Simulation summary

1T-SiTe2 (P-3m1) (-2% uniaxial strain along [11-20]) was studied in BEEF-vdW, where its volume equals 29.2 Å³ per atom.
W2VSe4Te2 (P3m1) was studied in PBEsol+DMFT, where its largest lasting moment of a d shell in the paramagnet equals 0.791 μB, its largest instantaneous moment of a d shell equals 2.026 μB and its mass enhancement of the quasiparticles equals 1.605.
Cu4BP (P4/mmm) (on the lattice of Ni4BP) was studied in DFT (PBEsol), where its density of states within about 0.2 eV of the Fermi level equals 0.371 states/eV per atom, its Drude plasma energy (mean over directions) equals 8.421 eV, its Drude plasma energy (in the basal plane) equals 8.513 eV, its Drude plasma energy (along c) equals 8.234 eV, its resistivity times mean free path, ρλ (mean over directions) equals 6.163 10⁻¹⁶ Ω m² and its resistivity times mean free path, ρλ (in the basal plane) equals 5.971 10⁻¹⁶ Ω m².
Within hybrid DFT (HSE06), YScIn2N4 (I4/mmm) (at 16 GPa) is found to have a change in volume of -7.028 %.
Within PET-OMAD-S (machine-learned potential), YCdCu (I4mm) is found to have a bulk modulus of 70 GPa.
Al2PAs (Pmc21) (+1.5% uniaxial strain along [100]) was studied in DFT (PBEsol), where its lowest optical phonon at the zone centre (negative if imaginary) equals 71.49 cm⁻¹, its mean lattice thermal conductivity at 300 K equals 37.35 W/(m K) and its mean lattice thermal conductivity at 300 K with a single isotope of each element equals 37.35 W/(m K).
BeCd3Se2Te2 (Cmm2) was studied in DFT (r2SCAN), where its density equals 5.527 g/cm³, its mean distance to the nearest neighbour equals 2.489 Å, its lattice constant a equals 8.588 Å, its lattice constant b equals 8.731 Å, its lattice constant c equals 6.086 Å and its mean distance from the Be site to its 4 nearest neighbours equals 2.388 Å.
AgRhS2 (R-3m) was studied in HISS, where its theoretical band gap equals 2.20 eV.